Simulation summary

ωB97X-D3(BJ) predicts that the exchange reaction NiCl₂(g) + AlH(CH₃)₂(g) → NiHCl(g) + Al(CH₃)₂Cl(g) has a Ni-H distance (new bond in the first product) of 1.52 Å, a Ni-H Mayer bond order (new bond in the first product) of 0.96, a Hirshfeld charge on the Ni in the first product of 0.42 e, a Al-Cl distance (new bond in the second product) of 2.11 Å, a Al-Cl Mayer bond order (new bond in the second product) of 1.14 and a Hirshfeld charge on the Al in the second product of 0.58 e.